First-principles data

Q: What does harmonic transition-state theory on rev-vdW-DF2 give for the reaction Ti(CH3CH(CH2)CH3)(CH3)Cl2* + H* → Ti(CH3)Cl2* + CH3CH(CH3)CH3* on Al-terminated Al3Ti(110) (remark: this method missed its lab check on barriers)?
A: The log10 of the forward rate constant in s⁻¹ at 200 °C, per site at unit coverages is 4.1, the log10 of the forward rate constant in s⁻¹ at 300 °C, per site at unit coverages is 5.8, the log10 of the forward rate constant in s⁻¹ at 400 °C, per site at unit coverages is 6.9 and the log10 of the reverse rate constant in s⁻¹ at 300 °C, per site at unit coverages is 1.7.

Task: estimate the harmonic transition-state theory on r2SCAN+rVV10//rev-vdW-DF2 result for the elementary step CHNH* → CNH* + H* at the Al/Rh-terminated (110) surface of RhAl (remark: the same calculation in rev-vdW-DF2 missed its lab check on barriers).
Answer: lg(k_fwd/s⁻¹) at 200 °C 1.7, lg(k_fwd/s⁻¹) at 300 °C 3.8, lg(k_fwd/s⁻¹) at 400 °C 5.3 and log10 of the reverse rate constant in s⁻¹ at 300 °C, per site at unit coverages 0.7

Task: estimate the harmonic transition-state theory on optB88-vdW//rev-vdW-DF2 result for the surface reaction MoN(CO)_ads → MoN_ads + CO_ads over Mo(110) (remark: the same calculation in rev-vdW-DF2 missed its lab check on barriers; the saddle is mainly another motion than the bond's breaking).
Answer: lg(k_fwd/s⁻¹) at 200 °C 7.1, lg(k_fwd/s⁻¹) at 300 °C 8.1, lg(k_fwd/s⁻¹) at 400 °C 8.7 and log10 of the reverse rate constant in s⁻¹ at 300 °C, per site at unit coverages 12.6

Task: estimate the harmonic transition-state theory on r2SCAN+rVV10//rev-vdW-DF2 result for CH₃C(O)CHC(O)CH₂O(a) → CH₃C(O)CHC(CH₂)O(a) + O(a) on the Cu(111) facet (remark: the same calculation in rev-vdW-DF2 missed its lab check on barriers).
Answer: lg(k_fwd/s⁻¹) at 200 °C 2.6, lg(k_fwd/s⁻¹) at 300 °C 4.4, lg(k_fwd/s⁻¹) at 400 °C 5.6 and log10 of the reverse rate constant in s⁻¹ at 300 °C, per site at unit coverages 3.4

Q: What does harmonic transition-state theory on optB88-vdW//rev-vdW-DF2 give for the reaction O2* → 2 O* on Ni-terminated δ-Ni2Si(100) (axes b < a < c) (remark: the same calculation in rev-vdW-DF2 missed its lab check on barriers; it probably has a faster way to split)?
A: The lg(k_fwd/s⁻¹) at 200 °C is 12.3, the lg(k_fwd/s⁻¹) at 300 °C is 12.5, the lg(k_fwd/s⁻¹) at 400 °C is 12.6, the log10 of the reverse rate constant in s⁻¹ at 300 °C, per site at unit coverages is -18.8 and the base-10 logarithm of the reactive sticking coefficient at 300 °C is 0.0.

Q: What does harmonic transition-state theory on rev-vdW-DF2 give for SiClOH* → OH* + SiCl* on Si-terminated tetragonal MoSi₂(112) (remark: this method missed its lab check on barriers; the surface itself rearranges)?
A: The lg(k_fwd/s⁻¹) at 200 °C is 8.0, the lg(k_fwd/s⁻¹) at 300 °C is 8.8, the lg(k_fwd/s⁻¹) at 400 °C is 9.3 and the log10 of the reverse rate constant in s⁻¹ at 300 °C, per site at unit coverages is 7.0.

Q: What does harmonic transition-state theory on rev-vdW-DF2 give for the reaction Ti(N(CH3)2)* → Ti(CH3NCH2)* + H* on Si-terminated C54-TiSi2(111) (remark: this method missed its lab check on barriers; the barrier may be too low, as DFT didn't follow the whole path)?
A: The lg(k_fwd/s⁻¹) at 200 °C is 2.8, the lg(k_fwd/s⁻¹) at 300 °C is 4.5, the lg(k_fwd/s⁻¹) at 400 °C is 5.7 and the log10 of the reverse rate constant in s⁻¹ at 300 °C, per site at unit coverages is 8.8.

Task: estimate the harmonic transition-state theory on r2SCAN+rVV10//rev-vdW-DF2 result for dissociation of adsorbed cyclo[C(CCH₃)CCHCHCH] into cyclo[C(CCH₂)CCHCHCH]* and H* on Al/Ni-terminated NiAl(110) (remark: the same calculation in rev-vdW-DF2 missed its lab check on barriers).
Answer: lg(k_fwd/s⁻¹) at 200 °C 8.1, lg(k_fwd/s⁻¹) at 300 °C 8.9, lg(k_fwd/s⁻¹) at 400 °C 9.5 and log10 of the reverse rate constant in s⁻¹ at 300 °C, per site at unit coverages 7.4

Q: What does harmonic transition-state theory on RPBE//rev-vdW-DF2 give for the elementary step AlHCl* → AlCl* + H* on the Al-terminated (110) surface of γ-TiAl (remark: no saddle was found on the path)?
A: The lg(k_fwd/s⁻¹) at 200 °C is 12.1, the lg(k_fwd/s⁻¹) at 300 °C is 12.4, the lg(k_fwd/s⁻¹) at 400 °C is 12.6 and the log10 of the reverse rate constant in s⁻¹ at 300 °C, per site at unit coverages is 8.4.

Q: What does harmonic transition-state theory on rev-vdW-DF2 give for the reaction Ru(Me-amd)2* + H* → Ru(Me-amd)* + HMe-amd* on Al-terminated RuAl(100) (HMe-amd: N,N'-dimethylacetamidine, Me-amd: N,N'-dimethylacetamidinate) (remark: this method missed its lab check on barriers; only an estimate, as no saddle converged)?
A: The log10 of the forward rate constant in s⁻¹ at 200 °C, per site at unit coverages is -7.3, the log10 of the forward rate constant in s⁻¹ at 300 °C, per site at unit coverages is -3.6, the log10 of the forward rate constant in s⁻¹ at 400 °C, per site at unit coverages is -1.0 and the log10 of the reverse rate constant in s⁻¹ at 300 °C, per site at unit coverages is 3.0.

Task: estimate the harmonic transition-state theory on rev-vdW-DF2 result for the reaction RuCp2* + H* → Ru(Cp)* + CpH* on Ru(0001) precovered with 7.5 H per nm² (surface cell area 1.59 nm²) (remark: this method missed its lab check on clean surfaces' barriers; the path may rise further; only an estimate, as no saddle converged; may be too fast, as any rise to the separated fragments isn't counted).
Answer: log10 of the forward rate constant in s⁻¹ at 200 °C, per site at unit coverages -7.9, log10 of the forward rate constant in s⁻¹ at 300 °C, per site at unit coverages -4.3 and log10 of the forward rate constant in s⁻¹ at 400 °C, per site at unit coverages -1.7

Q: What does harmonic transition-state theory on RPBE//rev-vdW-DF2 give for the reaction Rh(MeCp)(chd)* → Rh(cyclo[CH2CHCHCHCHCH])(MeCp)* + H* on Rh(111) (chd: 1,3-cyclohexadiene) (remark: the reactant is unbound in this method, so this means little)?
A: The lg(k_fwd/s⁻¹) at 200 °C is 7.5, the lg(k_fwd/s⁻¹) at 300 °C is 8.4 and the lg(k_fwd/s⁻¹) at 400 °C is 9.1.

Q: What does harmonic transition-state theory on rev-vdW-DF2 give for the reaction Pt(MeCp)(CH2)(CH3)2* → Pt(MeCp)(CH3)2* + CH2* on Si-terminated PtSi(011) (axes b < a < c) (remark: this method missed its lab check on barriers; the barrier may be far too high, as the path may not begin at the reactant's lowest pose)?
A: The lg(k_fwd/s⁻¹) at 200 °C is 0.1, the lg(k_fwd/s⁻¹) at 300 °C is 2.5, the lg(k_fwd/s⁻¹) at 400 °C is 4.2 and the log10 of the reverse rate constant in s⁻¹ at 300 °C, per site at unit coverages is 0.4.

Q: What does harmonic transition-state theory on optB88-vdW//rev-vdW-DF2 give for the reaction CH2C(C)CH2* → CH2CCH2* + C* on Al-terminated θ-CuAl2(001) (remark: the same calculation in rev-vdW-DF2 missed its lab check on barriers; the surface itself rearranges; the saddle has no imaginary mode on a rigid slab; a much lower path may exist)?
A: The lg(k_fwd/s⁻¹) at 200 °C is -6.5, the lg(k_fwd/s⁻¹) at 300 °C is -3.0 and the lg(k_fwd/s⁻¹) at 400 °C is -0.6.

Q: What does harmonic transition-state theory on rev-vdW-DF2 give for the step in which adsorbed CCHCHCHC and adsorbed O react to give adsorbed CCHCCHC and adsorbed OH on Co(0001) (remark: this method missed its lab check on barriers)?
A: The log10 of the forward rate constant in s⁻¹ at 200 °C, per site at unit coverages is -4.5, the log10 of the forward rate constant in s⁻¹ at 300 °C, per site at unit coverages is -1.5, the log10 of the forward rate constant in s⁻¹ at 400 °C, per site at unit coverages is 0.6 and the log10 of the reverse rate constant in s⁻¹ at 300 °C, per site at unit coverages is 5.2.

Task: estimate the harmonic transition-state theory on r2SCAN+rVV10//rev-vdW-DF2 result for SiHF(a) → SiH(a) + F(a) on the Ir(111) facet (remark: the same calculation in rev-vdW-DF2 missed its lab check on barriers).
Answer: lg(k_fwd/s⁻¹) at 200 °C 0.5, lg(k_fwd/s⁻¹) at 300 °C 2.6, lg(k_fwd/s⁻¹) at 400 °C 4.0 and log10 of the reverse rate constant in s⁻¹ at 300 °C, per site at unit coverages 11.8

Q: What does harmonic transition-state theory on r2SCAN+rVV10//rev-vdW-DF2 give for *SiHOCH(CH₂N(CH₃)₂)(CH₃) → *SiOCH(CH₂N(CH₃)₂)(CH₃) + *H on NiSi(111) (Ni/Si-term.) (remark: the same calculation in rev-vdW-DF2 missed its lab check on barriers; the surface itself rearranges; the saddle has no imaginary mode on a rigid slab)?
A: The lg(k_fwd/s⁻¹) at 200 °C is 9.5, the lg(k_fwd/s⁻¹) at 300 °C is 10.1 and the lg(k_fwd/s⁻¹) at 400 °C is 10.5.

Q: What does harmonic transition-state theory on rev-vdW-DF2 give for the reaction Al(C₂H₅)₂* + ScBr₃* → Al(C₂H₅)₂Br* + ScBr₂* on the Al/Sc-terminated Al₃Sc(111) surface (remark: this method missed its lab check on barriers)?
A: The log10 of the forward rate constant in s⁻¹ at 200 °C, per site at unit coverages is -0.8, the log10 of the forward rate constant in s⁻¹ at 300 °C, per site at unit coverages is 1.5, the log10 of the forward rate constant in s⁻¹ at 400 °C, per site at unit coverages is 3.1 and the log10 of the reverse rate constant in s⁻¹ at 300 °C, per site at unit coverages is 8.3.

Q: What does harmonic transition-state theory on rev-vdW-DF2 give for the reaction C2* → 2 C* on N-terminated ε-TaN(10-11) (remark: this method missed its lab check on barriers; a much lower path may exist)?
A: The lg(k_fwd/s⁻¹) at 200 °C is -22.6, the lg(k_fwd/s⁻¹) at 300 °C is -16.4, the lg(k_fwd/s⁻¹) at 400 °C is -12.1 and the log10 of the reverse rate constant in s⁻¹ at 300 °C, per site at unit coverages is -7.0.

Q: What does harmonic transition-state theory on optB88-vdW//rev-vdW-DF2 give for the splitting of Ta(CH₃)₃Cl₂* into Ta(CH₃)₂Cl₂* and CH₃* on the TaSi₂(101̄2) surface with silicon as the outermost layer (remark: the same calculation in rev-vdW-DF2 missed its lab check on barriers)?
A: The lg(k_fwd/s⁻¹) at 200 °C is 10.4, the lg(k_fwd/s⁻¹) at 300 °C is 10.9, the lg(k_fwd/s⁻¹) at 400 °C is 11.2 and the base-10 logarithm of the reactive sticking coefficient at 300 °C is -1.9.

Task: estimate the harmonic transition-state theory on rev-vdW-DF2 result for the elementary step Al(C₂H₅)F₂* + * → Al(C₂H₅)F* + F* on Al₃Ta(110) with Al termination (remark: this method missed its lab check on barriers).
Answer: lg(k_fwd/s⁻¹) at 200 °C 5.8, lg(k_fwd/s⁻¹) at 300 °C 7.3, lg(k_fwd/s⁻¹) at 400 °C 8.3 and base-10 logarithm of the reactive sticking coefficient at 300 °C 0.0

Task: estimate the harmonic transition-state theory on optB88-vdW//rev-vdW-DF2 result for the splitting of surface-bound Mo(NH)(PF₃)₃ into surface-bound MoN(PF₃)₃ and one hydrogen adatom on the (001) face of beta-Mo₂N terminated by molybdenum and nitrogen (remark: the same calculation in rev-vdW-DF2 missed its lab check on barriers).
Answer: lg(k_fwd/s⁻¹) at 200 °C 2.1, lg(k_fwd/s⁻¹) at 300 °C 4.2 and lg(k_fwd/s⁻¹) at 400 °C 5.6

Q: What does harmonic transition-state theory on r2SCAN+rVV10//rev-vdW-DF2 give for the elementary step SiClF* + * → SiCl* + F* on NbSi₂(101̄2) with Si termination (remark: the same calculation in rev-vdW-DF2 missed its lab check on barriers; the surface itself rearranges)?
A: The lg(k_fwd/s⁻¹) at 200 °C is 7.0, the lg(k_fwd/s⁻¹) at 300 °C is 7.9, the lg(k_fwd/s⁻¹) at 400 °C is 8.5 and the log10 of the reverse rate constant in s⁻¹ at 300 °C, per site at unit coverages is 4.3.

Q: What does harmonic transition-state theory on optB88-vdW//rev-vdW-DF2 give for the reaction Ru(CH2C(CH)CH2)* → Ru* + CH2C(CH)CH2* on Ru/Si-terminated CsCl-type RuSi(110) (remark: the same calculation in rev-vdW-DF2 missed its lab check on barriers)?
A: The lg(k_fwd/s⁻¹) at 200 °C is -2.4, the lg(k_fwd/s⁻¹) at 300 °C is 0.3, the lg(k_fwd/s⁻¹) at 400 °C is 2.2 and the log10 of the reverse rate constant in s⁻¹ at 300 °C, per site at unit coverages is 10.2.